DFT results

Co₇Pd (P6̄m2, no. 187), neutral cobalt vacancy (V_Co) (site 1 of 3), 24-atom cell / r²SCAN+rVV10 / density of states N(E) averaged over approximately E_F ± 0.4 eV 0.809 states/eV per atom / degree of spin polarisation around E_F -68.76 % / net spin magnetisation per cell 38.01 μ_B / largest atomic spin magnetic moment 2.010 μ_B
AlB2-type yttrium disilicide / BEEF-vdW / density of states N(E) averaged over approximately E_F ± 0.4 eV 0.523 states/eV per atom